## InGaZnO4 quenched into the amorphous state at 270 K ps⁻¹, In atom (with a share of the trapped electrons; neighbours O at 2.17, 2.22, 2.28 and 2.42 Å; nearest metal Zn at 2.64 Å; 1.41 Å from the defect) at an O vacancy (charge 0; the missing O was bonded to 2 In and 2 Zn; nearest metals In at 1.4 Å, Zn at 2.0 Å, Zn at 2.0 Å, Zn at 3.3 Å and Ga at 3.3 Å)
r²SCAN results
remark: not checked against measurements; a learned potential made the glass; the structure isn't a minimum in HSE06; includes a lasting rearrangement of the glass; with the core hole its sign may differ
initial-state contribution to the In 1s binding energy shift from the average over In atoms in the defect-free film: 0.38 eV
In 1s binding energy shift in the initial-state approximation, relative to the same atom without the defect: 0.47 eV

## 4H-SiC [P63mc], Ru on C's site, on the 2a site with 4 Si neighbours at a mean 1.89 Å
HSE results
no-phonon line energy for electron trapping by the defect in charge state +1: 2.19 eV
Franck–Condon shift for electron capture at charge +1: 0.54 eV
average phonon energy ⟨ħω⟩ for electron trapping at a defect of charge +1: 66 meV
classical activation energy for non-radiative electron capture by a centre of charge +1: 1.28 eV
PL band maximum ħω_max for radiative capture of a CBM electron in charge state +1: 1.65 eV
PL FWHM (300 K, electron capture, initial charge +1): 0.48 eV

## Re_Zr defect in a free-standing 1T-ZrSe2 monolayer
r2SCAN+rVV10 results
remark: a lower bound, as the guest's own compounds aren't counted; not checked against measurements
formation energy E_f of the neutral defect in the Zr-rich limit, relative to hcp Re: 4.78 eV
formation energy E_f of the neutral defect in the Se-rich limit, relative to hcp Re: 0.29 eV

## alpha-quartz SiO2 [P3_221], sulfur replacing oxygen (SO), charge +1, spin 1/2, about C1 symmetry, nucleus: O with 2 Si at 1.59 to 1.63 Å, 2.87 Å from the atom with the most spin
HSE results
spin-up minus spin-down p occupation in the atom's PAW sphere: 0.023 electrons

## MoOCl4* → MoOCl3* + Cl* on Mo(321) precovered with 10.8 H/nm², surface cell area 1.11 nm²
rev-vdW-DF2 results
remark: this method missed its lab check on clean surfaces' barriers
ETS − E(gas-phase reactant): -5.18 eV
TS energy shift, covered minus clean surface, gas-referenced: 1.61 eV

## neutral Cs atom interacting with a neutral Lu atom in vacuum, collision treated classically, repulsive wall only, lowest state found, as a function of relative translational energy
scalar-relativistic r2SCAN results
remark: not checked against measurements
momentum-transfer cross section at 100 eV: 5.94 Å²
momentum-transfer cross section at 300 eV: 3.72 Å²
momentum-transfer cross section at 1000 eV: 2.09 Å²
momentum-transfer cross section at 3000 eV: 1.18 Å²

## free-standing (112)-oriented anatase TiO2 film (I41/amd, 6 cation layers thick), zero adsorbate coverage
r2SCAN+rVV10 results
remark: not checked against measurements; the k-mesh can miss a band edge
electron affinity from the bulk CBM, averaged over both surfaces: 5.63 eV

## SiI4(ads) on surface-fluorinated α-phase Al2O3(0001) with 15.3 bridging F per 100 Å², intact molecule, surface coverage 0.73 nm^-2
HSE06-D3//r2SCAN+rVV10 results
remark: not checked against measurements
ΔE_ads (negative means binding): -0.72 eV

## clean Si(001)-2×1, strained by −1.5% in its plane, reaction Si2H6(g) → SiH3* + SiH3* (dissociative adsorption; the two halves go to facing atoms of two dimer rows) at whichever two nearby dimer atoms give the lowest path (bare Si and bare Si), 2.29 nm² cell
transition-state theory on rev-vdW-DF2//r2SCAN+rVV10 results
remark: r2SCAN+rVV10 missed its lab check on barriers; a state with two lone dangling bonds may have a lower, spin-polarized form
log10 of the rate coefficient in s⁻¹ for crossing the barrier out of the adsorbed state at 800 °C: 10.0
log10 of the rate coefficient in s⁻¹ for crossing the barrier out of the adsorbed state at 1000 °C: 10.4

## O vacancy with added H and F near the interface of amorphous HfO2 on amorphous In2O3, 0.0 Å into the a-HfO2 from interface 1
HISS results
remark: one site in one model; a lower structure may be missing; not checked against measurements
binding energy (positive if bound) relative to a free H atom and a free F atom (charge +2 before and after): 8.92 eV
binding energy (positive if bound) relative to a free H atom and a free F atom (Fermi level at the VBM of amorphous In2O3): 8.92 eV
binding energy (positive if bound) relative to a free H atom and a free F atom (Fermi level at mid-gap of amorphous In2O3): 8.92 eV
binding energy (positive if bound) relative to a free H atom and a free F atom (Fermi level at the CBM of amorphous In2O3): 8.92 eV

## bare ruthenium(0001), reaction [C4H9S]* + HfI4 → I* + [C4H9S]HfI3 at a full inhibitor layer of butanethiol (bound by BuSH → C4H9S* + ½ H2; 5.7 per nm²), 1.57 nm² supercell
r2SCAN+rVV10 results
remark: not checked against measurements
ΔE_rxn (separated reactants → adsorbed products): -0.49 eV

## t-phase Hf0.5Zr0.5O2 (P42/nmc) with 6.25% Ga (cation-site basis) and 1.56% compensating O vacancies (O-site basis), epitaxial constraint: polar phase (111), biaxial strain +1%, orientation of lowest energy for this phase, 1 SQS, Hf15Zr15Ga2O63
LDA results
remark: the same calculation in r2SCAN+rVV10 missed its lab check; the tetragonal cell is distorted, and is tetragonal only on average
mean static relative permittivity at constant strain: 35.0
static εzz at fixed strain, z along the film normal and the fourfold axis at about 55° to z: 31.9
smallest principal value of εr^S (static): 20.3
ε2^S (static, ε1^S ≤ ε2^S ≤ ε3^S, principal values): 39.4
greatest principal value of the static relative permittivity tensor at zero strain change: 45.3

## defect-free O site near the all-amorphous interface of Al2O3 on In3GaZn2O8, 3.2 Å into the amorphous Al2O3 from interface 2, total charge +1, reaction: O-H → H on another O, sought towards the channel's middle
r2SCAN + harmonic transition-state theory results
remark: one path at one site in one model; the bonds that change differ from those named; only H's modes are counted, with one too many at the saddle; no tunnelling; not checked against measurements
forward kinetic isotope effect, kH/kD, at 125 °C: 0.7
forward kinetic isotope effect, kH/kD, at 400 °C: 0.8

## one N atom replacing one O atom in amorphous In-Ga-Zn oxide (In:Ga:Zn atomic ratio 1:3:2)
DD-PBE0 results
remark: a learned potential made the glass; not checked against measurements, and a related check on crystals missed
transition energy E(+1/-1), standard deviation over sites: 0.19 eV
standard deviation across defect sites of the +1/-1 thermodynamic transition level measured from the valence band edge: 0.16 eV

## gaseous BaBr, name: barium monobromide
PBE0-D3(BJ)//ωB97X-D3(BJ) results
remark: not checked against measurements
first vertical ionization energy: 5.01 eV
IP_ad: 5.01 eV
EA_v: 0.91 eV
adiabatic electron affinity Eea: 0.97 eV
first VDE of the corresponding monoanion: 0.96 eV

## marcasite-type NiSb2, r2SCAN cell and atomic positions, with b > a > c
PBEsol + Boltzmann transport with a constant mean free path results
remark: not checked against measurements
three-axis average of the transverse orbital MR at a field-mean free path product of 100 T nm: 1.5 %
three-axis average of the transverse orbital MR at a field-mean free path product of 1000 T nm: 41 %
longitudinal orbital MR (three-axis average, field × mean free path = 100 T nm): 0.69 %
longitudinal orbital MR (three-axis average, field × mean free path = 1000 T nm): 17 %